Computed values

1. monoclinic RbSc5Te8 (C2/m): r2SCAN+rVV10 Pugh's ratio B/G 1.70, vl 3.50 km s⁻¹, speed of sound (transverse waves) 2.01 km s⁻¹, Debye sound velocity vD 2.23 km s⁻¹, characteristic Debye temperature Θ 211 K, glass limit of κ_lat 0.42 W/(m K)
2. Ba3Ag2 (I4/mmm): r2SCAN+rVV10 (remark: metallic, and in good metals electrons carry most of the heat) Pugh's ratio B/G 2.10, vl 2.46 km s⁻¹, speed of sound (transverse waves) 1.33 km s⁻¹, Debye sound velocity vD 1.49 km s⁻¹, characteristic Debye temperature Θ 131 K, glass limit of κ_lat 0.25 W/(m K)
3. hexagonal Ba2Au2SbAs (P-6m2): r2SCAN+rVV10 (remark: metallic, and in good metals electrons carry most of the heat) Pugh's ratio B/G 1.76, vl 3.47 km s⁻¹, speed of sound (transverse waves) 1.97 km s⁻¹, Debye sound velocity vD 2.19 km s⁻¹, characteristic Debye temperature Θ 213 K, glass limit of κ_lat 0.44 W/(m K)
4. ZnCoSnO4 (Imma): r2SCAN+U Pugh's ratio B/G 2.46, vl 6.32 km s⁻¹, speed of sound (transverse waves) 3.25 km s⁻¹, Debye sound velocity vD 3.63 km s⁻¹, characteristic Debye temperature Θ 478 K, glass limit of κ_lat 1.4 W/(m K)
5. orthorhombic LuNi (Pnma): r²SCAN (remark: metallic, and in good metals electrons carry most of the heat) Pugh's ratio B/G 3.05, vl 3.61 km s⁻¹, speed of sound (transverse waves) 1.73 km s⁻¹, Debye sound velocity vD 1.94 km s⁻¹, characteristic Debye temperature Θ 219 K, glass limit of κ_lat 0.56 W/(m K)
6. monoclinic La2Ru2Sn2N (C2/m): r²SCAN (remark: metallic, and in good metals electrons carry most of the heat) Pugh's ratio B/G 2.21, vl 4.27 km s⁻¹, speed of sound (transverse waves) 2.27 km s⁻¹, Debye sound velocity vD 2.54 km s⁻¹, characteristic Debye temperature Θ 270 K, glass limit of κ_lat 0.63 W/(m K)
7. Mn3Ru3ZnP4 (P-6m2): r²SCAN (remark: metallic, and in good metals electrons carry most of the heat) Pugh's ratio B/G 2.60, vl 5.86 km s⁻¹, speed of sound (transverse waves) 2.96 km s⁻¹, Debye sound velocity vD 3.31 km s⁻¹, characteristic Debye temperature Θ 416 K, glass limit of κ_lat 1.2 W/(m K)
8. MgS (P63mc): r²SCAN Pugh's ratio B/G 2.83, vl 6.53 km s⁻¹, speed of sound (transverse waves) 3.20 km s⁻¹, Debye sound velocity vD 3.60 km s⁻¹, characteristic Debye temperature Θ 378 K, glass limit of κ_lat 0.90 W/(m K)
9. BaSr6Ir (C2/c): r²SCAN (remark: metallic, and in good metals electrons carry most of the heat) Pugh's ratio B/G 1.66, vl 2.49 km s⁻¹, speed of sound (transverse waves) 1.44 km s⁻¹, Debye sound velocity vD 1.59 km s⁻¹, characteristic Debye temperature Θ 128 K, glass limit of κ_lat 0.22 W/(m K)
10. trigonal KCdAu3(CN)6 (P312): r²SCAN Pugh's ratio B/G 3.31, vl 2.98 km s⁻¹, speed of sound (transverse waves) 1.38 km s⁻¹, Debye sound velocity vD 1.56 km s⁻¹, characteristic Debye temperature Θ 172 K, glass limit of κ_lat 0.44 W/(m K)
11. cubic Ca2HgPb (Fm-3m): r²SCAN Pugh's ratio B/G 1.29, vl 3.31 km s⁻¹, speed of sound (transverse waves) 2.04 km s⁻¹, Debye sound velocity vD 2.25 km s⁻¹, characteristic Debye temperature Θ 219 K, glass limit of κ_lat 0.44 W/(m K)
12. monoclinic La3AsPO (P21/m): r2SCAN+rVV10 (remark: metallic, and in good metals electrons carry most of the heat) Pugh's ratio B/G 1.68, vl 4.50 km s⁻¹, speed of sound (transverse waves) 2.59 km s⁻¹, Debye sound velocity vD 2.88 km s⁻¹, characteristic Debye temperature Θ 285 K, glass limit of κ_lat 0.60 W/(m K)
13. trigonal Ba3CuFe2O9 (P-3m1): r2SCAN+U (remark: metallic, and in good metals electrons carry most of the heat) Pugh's ratio B/G 2.07, vl 5.93 km s⁻¹, speed of sound (transverse waves) 3.22 km s⁻¹, Debye sound velocity vD 3.59 km s⁻¹, characteristic Debye temperature Θ 462 K, glass limit of κ_lat 1.3 W/(m K)
14. tetragonal LaMg2PtIn (I4mm): r²SCAN (remark: metallic, and in good metals electrons carry most of the heat) Pugh's ratio B/G 2.68, vl 3.73 km s⁻¹, speed of sound (transverse waves) 1.86 km s⁻¹, Debye sound velocity vD 2.09 km s⁻¹, characteristic Debye temperature Θ 215 K, glass limit of κ_lat 0.50 W/(m K)
15. monoclinic Zn2As2O7 (zinc pyroarsenate) (C2/m): r²SCAN Pugh's ratio B/G 5.26, vl 5.55 km s⁻¹, speed of sound (transverse waves) 2.16 km s⁻¹, Debye sound velocity vD 2.45 km s⁻¹, characteristic Debye temperature Θ 320 K, glass limit of κ_lat 1.1 W/(m K)
16. tetragonal Pr3Si6N11 (P4bm): r²SCAN Pugh's ratio B/G 1.51, vl 7.87 km s⁻¹, speed of sound (transverse waves) 4.67 km s⁻¹, Debye sound velocity vD 5.17 km s⁻¹, characteristic Debye temperature Θ 664 K, glass limit of κ_lat 1.8 W/(m K)
17. tetragonal CaNiCoF6 (P42nm): r2SCAN+U Pugh's ratio B/G 3.33, vl 5.99 km s⁻¹, speed of sound (transverse waves) 2.77 km s⁻¹, Debye sound velocity vD 3.12 km s⁻¹, characteristic Debye temperature Θ 398 K, glass limit of κ_lat 1.2 W/(m K)
18. rhombohedral LaMg3As3 (R-3): r2SCAN+rVV10 Pugh's ratio B/G 1.57, vl 5.11 km s⁻¹, speed of sound (transverse waves) 3.00 km s⁻¹, Debye sound velocity vD 3.32 km s⁻¹, characteristic Debye temperature Θ 336 K, glass limit of κ_lat 0.71 W/(m K)
19. rhombohedral LiSbF6 (lithium hexafluoroantimonate) (R-3): r²SCAN Pugh's ratio B/G 0.92, vl 3.39 km s⁻¹, speed of sound (transverse waves) 2.26 km s⁻¹, Debye sound velocity vD 2.47 km s⁻¹, characteristic Debye temperature Θ 315 K, glass limit of κ_lat 0.81 W/(m K)
20. tetragonal YAu2Al2 (P4/nmm): r²SCAN (remark: metallic, and in good metals electrons carry most of the heat) Pugh's ratio B/G 2.81, vl 4.26 km s⁻¹, speed of sound (transverse waves) 2.09 km s⁻¹, Debye sound velocity vD 2.35 km s⁻¹, characteristic Debye temperature Θ 260 K, glass limit of κ_lat 0.65 W/(m K)
21. trigonal CoFeSbO6 (P-31c): r2SCAN+U Pugh's ratio B/G 1.98, vl 7.41 km s⁻¹, speed of sound (transverse waves) 4.07 km s⁻¹, Debye sound velocity vD 4.54 km s⁻¹, characteristic Debye temperature Θ 622 K, glass limit of κ_lat 1.8 W/(m K)
22. hexagonal MnNi3 (P63/mmc): r²SCAN (remark: metallic, and in good metals electrons carry most of the heat) Pugh's ratio B/G 2.26, vl 5.85 km s⁻¹, speed of sound (transverse waves) 3.09 km s⁻¹, Debye sound velocity vD 3.45 km s⁻¹, characteristic Debye temperature Θ 459 K, glass limit of κ_lat 1.3 W/(m K)
23. tetragonal VAu8 (I4/mmm): r²SCAN (remark: metallic, and in good metals electrons carry most of the heat) Pugh's ratio B/G 8.00, vl 3.14 km s⁻¹, speed of sound (transverse waves) 1.03 km s⁻¹, Debye sound velocity vD 1.17 km s⁻¹, characteristic Debye temperature Θ 134 K, glass limit of κ_lat 0.43 W/(m K)
24. scheelite-type potassium perruthenate: r²SCAN Pugh's ratio B/G 2.11, vl 3.52 km s⁻¹, speed of sound (transverse waves) 1.90 km s⁻¹, Debye sound velocity vD 2.12 km s⁻¹, characteristic Debye temperature Θ 246 K, glass limit of κ_lat 0.62 W/(m K)
25. Pd5Cu3 (Cmmm): r²SCAN (remark: metallic, and in good metals electrons carry most of the heat) Pugh's ratio B/G 3.53, vl 4.71 km s⁻¹, speed of sound (transverse waves) 2.13 km s⁻¹, Debye sound velocity vD 2.41 km s⁻¹, characteristic Debye temperature Θ 299 K, glass limit of κ_lat 0.87 W/(m K)
26. cubic In2Ru2O7 (Fd-3m): r²SCAN Pugh's ratio B/G 2.31, vl 6.77 km s⁻¹, speed of sound (transverse waves) 3.55 km s⁻¹, Debye sound velocity vD 3.97 km s⁻¹, characteristic Debye temperature Θ 526 K, glass limit of κ_lat 1.5 W/(m K)
27. monoclinic Sr2LaGa11O20 (Cm): r²SCAN Pugh's ratio B/G 2.21, vl 5.89 km s⁻¹, speed of sound (transverse waves) 3.13 km s⁻¹, Debye sound velocity vD 3.50 km s⁻¹, characteristic Debye temperature Θ 447 K, glass limit of κ_lat 1.2 W/(m K)
28. monoclinic NbP4O12 (C2/c): r²SCAN Pugh's ratio B/G 1.02, vl 4.90 km s⁻¹, speed of sound (transverse waves) 3.19 km s⁻¹, Debye sound velocity vD 3.50 km s⁻¹, characteristic Debye temperature Θ 441 K, glass limit of κ_lat 1.1 W/(m K)
29. monoclinic AgBi2S3F (P21/m): r²SCAN Pugh's ratio B/G 3.39, vl 2.90 km s⁻¹, speed of sound (transverse waves) 1.33 km s⁻¹, Debye sound velocity vD 1.50 km s⁻¹, characteristic Debye temperature Θ 160 K, glass limit of κ_lat 0.40 W/(m K)
30. hollandite KIr4O8 (C2/m): r²SCAN (remark: metallic, and in good metals electrons carry most of the heat) Pugh's ratio B/G 3.94, vl 4.55 km s⁻¹, speed of sound (transverse waves) 1.98 km s⁻¹, Debye sound velocity vD 2.24 km s⁻¹, characteristic Debye temperature Θ 287 K, glass limit of κ_lat 0.88 W/(m K)
31. tetragonal NiMn2N2 (I4/mmm): r²SCAN (remark: metallic, and in good metals electrons carry most of the heat) Pugh's ratio B/G 1.71, vl 6.88 km s⁻¹, speed of sound (transverse waves) 3.94 km s⁻¹, Debye sound velocity vD 4.38 km s⁻¹, characteristic Debye temperature Θ 611 K, glass limit of κ_lat 1.8 W/(m K)
32. monoclinic Bi2NiInO6 (Pc): r2SCAN+U Pugh's ratio B/G 2.30, vl 4.90 km s⁻¹, speed of sound (transverse waves) 2.57 km s⁻¹, Debye sound velocity vD 2.88 km s⁻¹, characteristic Debye temperature Θ 366 K, glass limit of κ_lat 1.0 W/(m K)